Formula	Space group	Case	Theory	Remark	Result	experiment
BaSn2As2	P63/mmc, no. 194	(0001)-oriented surface	r2SCAN+rVV10	-	surface energy 0.36 J/m²	-
TaCo2As3	Pnma	-	r2SCAN+rVV10	-	net magnetic moment 0.00 μB per atom	-
Y2AgCuO4	P-1, no. 2	-	DFT (r2SCAN)	-	formation energy -2.53 eV per atom	-
Cu5FeSc5CrO13	P3m1, no. 156	-	r2SCAN+U	-	largest atomic moment 3.73 μB; magnetisation 0.11 T; lead of parallel spins over the best other order -141 meV per magnetic atom	-
GeSb2Se7	P1, no. 1	-	r2SCAN+rVV10	-	density 5.23 g/cm³; energy above competing phases 67 meV/atom; cohesive energy 3.02 eV/atom	-
Nb2VMn6	Cm, no. 8	-	DFT (r2SCAN)	-	bulk modulus 88 GPa	-
Ni4Pd11ZnSe2	Pmmm, no. 47	-	DFT (r2SCAN)	-	volume 14.9 Å³ per atom	-
SrZn2AsP	P3m1	-	DFT (r2SCAN)	-	formation energy -0.82 eV per atom	-
CrRh3O6	Pbca, no. 61	-	r2SCAN+U	-	calculated band gap 1.17 eV	-
Ru6Si	P21/m	-	DFT (r2SCAN)	-	formation energy -0.14 eV per atom	-
BiNbO4	C2221, no. 20	-	hybrid DFT (HSE06)	-	calculated band gap 4.45 eV	BiNbO4 (phase not stated): band gap 2.6 eV
Ti2O3	Fddd, no. 70	(103)-oriented surface	DFT (r2SCAN)	-	surface energy 1.03 J/m²	-
Sb2O5	C2/c, no. 15	-	diffusion Monte Carlo on cohesion (with LDA's fixed nodes)	-	cohesive energy by diffusion Monte Carlo 4.25 eV per atom	cohesive energy 4.2 eV per atom
CaZn2CoTe4	P-1	-	DFT (r2SCAN)	-	formation energy -0.70 eV per atom	-
Bi2IrVTe6	P21, no. 4	-	r2SCAN+rVV10	-	volume 30.0 Å³ per atom	-
LaAu3O6	P21/c, no. 14	-	DFT (r2SCAN)	-	density 9.60 g/cm³; cohesive energy 4.31 eV/atom	-
Ti5Co8Cu2In5	I4/m, no. 87	-	DFT (r2SCAN)	-	calculated band gap 0.00 eV	-
ordered AuGa1.5Al0.5	P4/mmm, no. 123	-	DFT (r2SCAN)	-	formation energy -0.28 eV per atom	-
Mn3CuPo4	P4/nmm	-	DFT (r2SCAN)	-	largest atomic moment 4.26 μB; magnetisation 0.00 T; size of the spin polarisation at Fermi level 0.00 %; lead of parallel spins over the best other order -321 meV per magnetic atom	-
Mg6RuO8	Fm-3m	-	DFT (r2SCAN)	-	net magnetic moment 0.00 μB per atom	-
Cu3VO6	P-1	-	DFT (r2SCAN)	-	formation energy -1.34 eV per atom	-
W2S5	P1, no. 1	-	r2SCAN+rVV10	-	formation energy -0.78 eV per atom	-
Nb7C2	C2/m	no spin	DFT (r2SCAN)	-	volume 15.5 Å³ per atom	-
Bi2NiS5	R-3m, no. 166	-	r2SCAN+rVV10	-	largest atomic moment 0.42 μB; magnetisation 0.00 T; size of the spin polarisation at Fermi level 85 %; lead of parallel spins over the best other order 6 meV per magnetic atom	-
SrCo3O6	C2, no. 5	-	r2SCAN+U	-	volume 11.9 Å³ per atom	-
Au3BeAl5	Imm2	-	DFT (r2SCAN)	-	formation energy -0.37 eV per atom	-
Nb6Mn6GeSi5	P-62m, no. 189	-	DFT (r2SCAN)	-	bulk modulus 158 GPa	-
Al6B	Pmmm	no spin	DFT (r2SCAN)	-	formation energy 0.06 eV per atom	-
TaRhZn	P4/nmm, no. 129	-	DFT (r2SCAN)	-	formation energy -0.35 eV per atom	-
Sn2SiO6	Pnma, no. 62	-	r2SCAN+rVV10	-	net magnetic moment 0.00 μB per atom	-
MnHf2MoN2	Pmma, no. 51	-	DFT (r2SCAN)	-	density 11.68 g/cm³; energy above competing phases 96 meV/atom; cohesive energy 6.40 eV/atom; states at Fermi level 0.38 per eV per atom	-
Cu9Mg8Fe3Sb4O27	Cm	-	r2SCAN+U	the magnetic order is undecided	largest atomic moment 4.01 μB; magnetisation 0.10 T; lead of parallel spins over the best other order -207 meV per magnetic atom	-